Computed values

## Sc2FeGe4Sn2 (I4/mmm)
r²SCAN results
lowest optical phonon at the zone centre (negative if imaginary): 35.82 cm⁻¹

## PtSi4 (Ccce)
SevenNet-l3i5 (machine-learned potential) results
lowest optical phonon at the zone centre (negative if imaginary): 80.95 cm⁻¹

## KTlO (C2/m), -3.6% uniaxial strain along [010], other dimensions held
GGA-PBEsol results
lowest optical phonon at the zone centre (negative if imaginary): 52.12 cm⁻¹
mean electronic relative permittivity: 5.296
long-wavelength refractive index (mean over directions): 2.301

## Fe2BC3 (Fmm2)
r²SCAN results
remark: doubtful
lowest optical phonon at the zone centre (negative if imaginary): -50.74 cm⁻¹